- AlC₂Ta₃ MAX phase, Cᵢ: r2SCAN single-atom carbon binding energy in the host -1.28 eV, volume change on inserting one C atom 6.0 Å3, change in total cell magnetisation on addition of one carbon atom 0.00 μB
- Ge₁₀Sc₁₁ in I4/mmm, #139, Cᵢ: r2SCAN single-atom carbon binding energy in the host -0.18 eV, volume change on inserting one C atom 3.1 Å3, change in total cell magnetisation on addition of one carbon atom 0.00 μB
- AlN₃Zr₄ in P6₃/mmc, #194, Cᵢ: r2SCAN single-atom carbon binding energy in the host -0.71 eV, volume change on inserting one C atom 4.5 Å3, change in total cell magnetisation on addition of one carbon atom 0.00 μB
- AlC₂Nb₃ in P6₃/mmc, #194, Cᵢ: r2SCAN single-atom carbon binding energy in the host -1.25 eV, volume change on inserting one C atom 6.1 Å3, change in total cell magnetisation on addition of one carbon atom 0.00 μB
- Ag₁₇In₉ in Cm, #8, Cᵢ: r2SCAN single-atom carbon binding energy in the host -3.65 eV, volume change on inserting one C atom 11.5 Å3, change in total cell magnetisation on addition of one carbon atom 0.00 μB
- AgPd₆Ta in P4/mmm, #123, Cᵢ: r2SCAN single-atom carbon binding energy in the host -1.27 eV, volume change on inserting one C atom 7.6 Å3, change in total cell magnetisation on addition of one carbon atom 0.00 μB
- N₂V₃ in R-3c, #167, Cᵢ: r2SCAN single-atom carbon binding energy in the host -0.75 eV, volume change on inserting one C atom 4.0 Å3, change in total cell magnetisation on addition of one carbon atom 0.00 μB
- LaNi5Ge3 in Cmcm, interstitial C: r2SCAN single-atom carbon binding energy in the host -2.08 eV, volume change on inserting one C atom 7.5 Å3, change in total cell magnetisation on addition of one carbon atom 0.00 μB
- cubic trizinc dinitride, Cᵢ: r2SCAN (remark: may include the filling of a band) single-atom carbon binding energy in the host -3.04 eV
- Fe4AlSi3 in P4/mmm, interstitial C: r2SCAN single-atom carbon binding energy in the host -2.28 eV, volume change on inserting one C atom 9.4 Å3, change in total cell magnetisation on addition of one carbon atom 0.00 μB
- Ge₂Ni₄Sc in P4₂/mnm, #136, Cᵢ: r2SCAN single-atom carbon binding energy in the host -1.68 eV, volume change on inserting one C atom 8.5 Å3, change in total cell magnetisation on addition of one carbon atom 0.00 μB
- BaDyFe₄O₇ in P1, #1, Cᵢ: r²SCAN+U (remark: 4f moments left out) single-atom carbon binding energy in the host -3.08 eV, volume change on inserting one C atom 20.8 Å3, change in total cell magnetisation on addition of one carbon atom -2 μB
- Ge₂Pt₇Tb in I4/mmm, #139, Cᵢ: r2SCAN (remark: 4f moments left out) single-atom carbon binding energy in the host -3.18 eV, volume change on inserting one C atom 13.1 Å3, change in total cell magnetisation on addition of one carbon atom 0.00 μB
- W2N3 in Cm, interstitial C: r2SCAN single-atom carbon binding energy in the host -3.99 eV, volume change on inserting one C atom 7.1 Å3, change in total cell magnetisation on addition of one carbon atom 0.00 μB
- Fe8Pt in I4/mmm, interstitial C: r2SCAN single-atom carbon binding energy in the host -0.84 eV, volume change on inserting one C atom 6.5 Å3, change in total cell magnetisation on addition of one carbon atom -0.89 μB
- SrGe4O9 in P321, interstitial C: r2SCAN (remark: with the framework broken) single-atom carbon binding energy in the host -3.59 eV
- Sr3Sn5 in Cmcm, interstitial C: r2SCAN single-atom carbon binding energy in the host -2.57 eV, volume change on inserting one C atom -1.2 Å3, change in total cell magnetisation on addition of one carbon atom 0.00 μB
- orthorhombic beryllium silicon nitride, Cᵢ: r2SCAN (remark: with the framework broken) single-atom carbon binding energy in the host -6.72 eV
- Hf3AlC2 MAX phase in P63/mmc, interstitial C: r2SCAN single-atom carbon binding energy in the host -0.69 eV, volume change on inserting one C atom 2.7 Å3, change in total cell magnetisation on addition of one carbon atom 0.00 μB
- In2Al4O9 in P-3c1, interstitial C: r2SCAN (remark: with the framework broken) single-atom carbon binding energy in the host -6.78 eV
- AgSb₃Sn₂ in Cc, #9, Cᵢ: r²SCAN+rVV10 (remark: with the framework broken) single-atom carbon binding energy in the host -3.82 eV
- Ni2As in Cmc21, interstitial C: r2SCAN single-atom carbon binding energy in the host -2.38 eV, volume change on inserting one C atom 12.1 Å3, change in total cell magnetisation on addition of one carbon atom 0.00 μB
- CrPt2 in I4/mmm, interstitial C: r2SCAN single-atom carbon binding energy in the host -2.32 eV, volume change on inserting one C atom 6.4 Å3, change in total cell magnetisation on addition of one carbon atom 0.19 μB
- Ge₆₄Ni in R-3m, #166, Cᵢ: r2SCAN (remark: with the framework broken) single-atom carbon binding energy in the host -3.59 eV